When an O atom (bonded to 1 In and 2 Ga; 3.46 Å from the defect) at interstitial H (charge +1; as a hydroxyl; nearest metals Zn at 2.4 Å, In at 2.5 Å, Zn at 2.8 Å, Zn at 2.9 Å and Ga at 3.2 Å) in InGaZnO4 (amorphous, low density, 4.75 g/cm³) is calculated with DFT-r2SCAN (remark: not checked against measurements; a learned potential made the glass; includes a lasting rearrangement of the glass; without the cell's charged background, about 0.2 eV higher per unit of positive charge; with the core hole its sign may differ), the initial-state ΔBE(O 1s) vs. the O mean in the defect-free film is -0.02 eV and the O 1s binding energy shift without final-state effects, relative to the same atom in the absence of the defect is -0.19 eV.